When the (110) face of tetragonal Na2HgO2 (space group I4/mmm) (9.8 Å film) is calculated with DFT-r2SCAN, the ionization potential is 5.1 eV.